DFT results

With DFT-PBEsol, we obtain for a film, in (110) orientation, of CoFe (about 10 Å thick, with Hf for the outermost Fe) a magnetic moment of 1.35 μB/atom.